At the PBEsol (partly with r2SCAN force constants) + T-matrix level, Cl on C's site in 3C-SiC in F-43m (charge +3) (remark: not checked against measurements; the defect's scattering is probably a little low; a weak resonance can come from the cell's size; from a small supercell, whose images affect the defect strongly) shows a resonant frequency of phonon–defect scattering of 6.2 THz.